## reactant complex of the gas-phase ligand exchange AlH(CH3)2 + AlH3 → AlH2(CH3) + AlH2(CH3), singlet
ωB97X-D3(BJ) results
ΔS(298 K, 1 bar) relative to separated reactants: -158.5 J/(mol K)
additional inter-reactant Al–Al bond distance: 2.59 Å
Mayer bond order of the additional Al–Al bond between the two reactants: 0.34
H–Al distance for the extra bond between the two reactants: 1.72 Å
H-Al Mayer bond order (extra bond between the reactants): 0.50
Hirshfeld partial charge summed over the first reactant's atoms: 0.04 e

## cubic boron monoarsenide (F-43m), Fe(i) center
HSE06 results
remark: a lower state may be missing; this method missed its lab check on levels
zero-phonon line for electron capture in charge state +1: 1.16 eV
d_FC (electron capture, initial charge state +1): 0.10 eV
average phonon energy ⟨ħω⟩ for electron trapping at a defect of charge +1: 50 meV
lower bound on the Huang–Rhys factor S for electron capture in charge state +1: 2.0
classical NMP barrier (e⁻ capture, initial charge state +1): 2.86 eV
vertical emission energy for radiative electron capture by the +1 state: 1.06 eV

## amorphous Al2O3 with 7.2 OH per nm², trimethylaluminium adsorbed on a full inhibitor layer of bis(dimethylamino)dimethylsilane (bound by SiMe2(NMe2)2 + H* → SiC4H12N* + C2H7N; 1.8 per nm²), 1.11 nm² cell, gas at 10 Pa
transition-state theory on optB88-vdW//r²SCAN+rVV10 results
remark: not checked against measurements; one patch of a glass that a learned potential made; the slab has a lower form; with estimated vibrations
log10(equilibrium coverage) of the molecularly adsorbed species at 250 °C, as a fraction of sites and with reactions neglected: -0.1

## a-InGaZnO4 obtained at a quenching rate of 270 K ps⁻¹, O atom (bonded to 1 Ga and 3 Zn; 3.03 Å from the defect) at an O vacancy holding two H (charge +2; as one H on metal and a hydroxyl; the missing O was bonded to 1 In, 1 Ga and 2 Zn; nearest metals Ga at 1.8 Å, In at 2.1 Å, Zn at 2.4 Å, Zn at 2.5 Å and In at 3.5 Å)
HSE06 on r²SCAN geometries results
remark: such values missed their lab check; a learned potential made the glass; the sign means little, as η is near 1
¹⁷O quadrupole coupling constant (C_Q): 2.81 MHz